Formula; Space group; System; Theory; Remark; Electron affinity χ [eV]
MnFrBr3; P63/mmc; (10-10) surface, 6.6 Å slab; HSE12s; not the ground state; 1.49
AgAlO2; I-42d; (110) surface, 8.7 Å film; BLYP; -; 4.49
rock-salt lead polonide; -; (1 1 0) surface, 7.0 Å slab; TASK; -; 4.04
Al2CS; I-42d; (110) surface, 10.6 Å film; HISS; -; 3.43
VCl3 (vanadium trichloride); R-3; free-standing 2D crystal, 2 monolayers; r2SCAN meta-GGA; -; 5.98
Sr2SnO4 (distrontium stannate); Cmce; (1 1 0) surface, 10.4 Å slab; HSE06 hybrid DFT; -; 2.24
TlLiCl4; C2/m; free-standing 2D crystal, 3 monolayers; r2SCAN+D3(BJ); -; 5.79
Sn2PbTe3; Immm; (1 0 0) surface, 4.5 Å slab; HSE06 hybrid DFT; -; 3.52